r²SCAN on r²SCAN+rVV10 geometries gives an O atom (bonded to C; one of 2 alike) of intact adsorbed CoCp(CO)2 on clean (010) face of orthorhombic NiSi (Pnma, shortest axis b) (coverage 0.89 per nm²) (remark: the thin slab distorts; the surface is metastable, as it has a lower form; partly dissociated, with a bond stretched by over 18%) a difference between the highest and lowest initial-state O 1s shifts of like atoms of 0.14 eV.